First-principles data

H interstitial in an amorphous Sn-Zn mixed oxide (Sn:Zn = 1:1 by moles of metal), H bound to a pair of Zn atoms at distances of 1.60 and 1.69 Å, q = -1, no O closer to H than the one at 2.59 Å by DFT (r2SCAN) (remark: a learned potential made the glass; this method's wavenumbers just missed their lab check) → frequency of the highest harmonic H mode 1752 1/cm, net Bader charge of H -0.41 e